At the DFT (r2SCAN) level, a sheet of ZrAsBr (P3m1) (2 layers) shows an electron band mass of 1.55 m0.
According to DFT (PBEsol), ordered In$_{0.5}$Ga$_{0.5}$AlO$_3$ (R3) has an electron band mass of 0.29 m0.
According to DFT (PBE), ordered CdTe$_{0.125}$Se$_{0.875}$ (P3m1) has an electron band mass of 0.05 m0.
According to DFT (LDA), ZnCd4Se5 (Cm) has an electron band mass of 0.06 m0.
According to DFT (LDA), Pb$_3$S$_2$Se (P-3m1) (remark: doubtful) has an electron band mass of 0.12 m0.
According to DFT (PBEsol), CdMg$_4$O$_6$Zn (Cm) has an electron band mass of 0.30 m0.
At the TASK level, HfO$_8$Si$_2$Sn (Immm) shows an electron band mass of 0.41 m0.
At the rev-vdW-DF2 level, rhombohedral tungsten(IV) sulfide shows an electron band mass of 0.56 m0.
According to WC, Cd$_4$S$_3$Te$_3$Zn$_2$ (C2) has an electron band mass of 0.08 m0.
At the optB88-vdW level, Hf$_2$S$_2$Se$_4$Zr (Cm) (remark: doubtful) shows an electron band mass of 0.53 m0.
At the DFT (LDA) level, Br$_3$Cs$_2$I$_3$S (R3m) (remark: doubtful) shows an electron band mass of 0.23 m0.
At the rSCAN level, a sheet of ε-InSe (P-6m2) (1 layer) shows an electron band mass of 0.20 m0.
At the DFT (PBEsol) level, AlCsS$_2$ (C2/c) shows an electron band mass of 0.32 m0.
According to DFT (PBEsol), AlAs$_2$GaInSb (C2) (remark: doubtful: the gap is so narrow that the bands may be inverted) has an electron band mass of 0.03 m0.
According to rev-vdW-DF2, a two-dimensional (2D) nanosheet of brucite H$_2$MgO$_2$ (P-3m1) (1 ML) has an electron band mass of 0.75 m0.
At the PBE+D3 level, indium(II) telluride (InTe) (R3m) (remark: doubtful: the gap is so narrow that the bands may be inverted) shows an electron band mass of 0.05 m0. When InTe (tetragonal, I4/mcm) is measured, the electron mass is 0.09 m_e.